formula & symmetry & theory & states at the Fermi level [per eV per atom] \\
\hline
cubic Mo$_{3}$Ni$_{2}$N & No. 213 & r2SCAN & 0.39 \\
cubic YPt$_{4}$Ge$_{12}$ & No. 204 & r2SCAN & 0.52 \\
monoclinic Y$_{2}$CrCoSi$_{2}$C & No. 8 & r2SCAN & 0.40 \\
orthorhombic Mg$_{3}$GaSn$_{2}$ & No. 65 & r2SCAN & 0.33 \\
tetragonal ordered Ba$_{0.5}$Ca$_{0.5}$ & No. 129 & r2SCAN & 0.73 \\
TiIr2 & C2/m & r2SCAN & 0.46 \\
orthorhombic Zr$_{3}$Rh$_{2}$Si$_{3}$ & No. 63 & r2SCAN & 0.65 \\
tetragonal Mg$_{2}$Ir$_{4}$In$_{2}$B & No. 139 & r2SCAN & 0.25 \\
tetragonal Y$_{4}$ScIr$_{5}$ & No. 123 & r2SCAN & 0.29 \\
monoclinic Hf$_{2}$ZrNi$_{2}$Pt$_{2}$As$_{4}$ & No. 6 & r2SCAN & 0.22 \\
tetragonal Sr$_{2}$La$_{4}$Bi$_{3}$O$_{2}$ & No. 139 & r²SCAN+rVV10 & 0.30 \\
monoclinic EuY$_{2}$Te$_{4}$ & No. 10 & r²SCAN+rVV10 & 0.16 \\
orthorhombic YPdGe$_{2}$ & No. 71 & r2SCAN & 0.33 \\
monoclinic Ca$_{2}$Cu$_{7}$Ga$_{3}$ & No. 10 & r2SCAN & 0.43 \\
Ag4Zn & Immm & r2SCAN & 0.26 \\
tetragonal Zr$_{2}$Au$_{2}$In & No. 127 & r2SCAN & 0.50 \\